Simulation summary

Task: estimate the r²SCAN molecular dynamics result for one impact of a neutral 25 eV H atom on Si(100)-2×1 fully covered by F-Si-Si-F dimers (vertical incidence, aimed 0.1 Å from the highest Si, line passing 0.59 Å from an F at z = +1.5 Å and 0.10 Å from an Si at z = 0 (z up from the top), slab 0 K, at the projectile's peak force) (remark: the pseudopotentials make the closest collision's repulsion too low; the slab is thin for this impact; one trajectory, not a mean).
Answer: depth z of the projectile (z = 0 at the topmost host atom, z > 0 below) 2.68 Å